[PBEsol, with HSE06's band energies] tetragonal Ga3CuP2Se2 (P-4m2): weighted electron mobility = 120 cm²/(V s), electron mobility along c, where the crystal is tetragonal, trigonal or hexagonal = 1800 cm²/(V s)